DFT results

compound & space group & theory & remark & energy of mixing ΔE_mix (reference states: InGa3N4 and AlGa3N4, both in space group P3m1) [meV per atom] \\
\hline
aluminum indium gallium nitride AlIn2Ga9N12 & P31m, #157 & SCAN & doubtful: it includes the strain energy of another functional's geometry & -10.78 \\